Calculations on tetragonal Pt2CuAl in I4/mmm, tetragonal with DFT-PBEsol yield a lowest optical phonon at the zone centre (negative if imaginary) of 95.72 cm⁻¹.
With DFT-PBEsol, we obtain for cubic CaYAgAl in F-43m, cubic a lowest optical phonon at the zone centre (negative if imaginary) of 79.86 cm⁻¹.
With MACE-MPA-0 (machine-learned potential), we obtain for rhombohedral Ba2CuZn in R3m, rhombohedral a lowest optical phonon at the zone centre (negative if imaginary) of 49.19 cm⁻¹.
Calculations on Mg4La2PtPd in Amm2 with SevenNet-0 (machine-learned potential) yield a lowest optical phonon at the zone centre (negative if imaginary) of 48.09 cm⁻¹.
Calculations on tetragonal CoPt2Cu in P4/mmm, tetragonal with EAM (force field) yield a lowest optical phonon at the zone centre (negative if imaginary) of 79.32 cm⁻¹.
Calculations on cubic RbBaHgBi in F-43m, cubic with MACE-MPA-0+D3(BJ) (machine-learned potential) yield a lowest optical phonon at the zone centre (negative if imaginary) of 36.43 cm⁻¹.
With DFT-PBEsol, we obtain for La2SbSe in R-3m a lowest optical phonon at the zone centre (negative if imaginary) of 99.74 cm⁻¹.
With DFT-PBEsol, we obtain for Li2AcBS4 in I-42m a lowest optical phonon at the zone centre (negative if imaginary) of 111.7 cm⁻¹.
With DFT-PBEsol, we obtain for Ta2Ti3C5 in Immm a lowest optical phonon at the zone centre (negative if imaginary) of 113.6 cm⁻¹.
Calculations on monoclinic Fe3PdNi6 in P2_1/m, monoclinic with PET-OMat-S (machine-learned potential) yield a lowest optical phonon at the zone centre (negative if imaginary) of 94.31 cm⁻¹.
With PET-OMat-S (machine-learned potential), we obtain for cubic TiMnFePt in F-43m, cubic a lowest optical phonon at the zone centre (negative if imaginary) of 162.6 cm⁻¹.
With DFT-PBEsol, we obtain for tetragonal CoPtCuAl5 in P4mm, tetragonal a lowest optical phonon at the zone centre (negative if imaginary) of 63.57 cm⁻¹.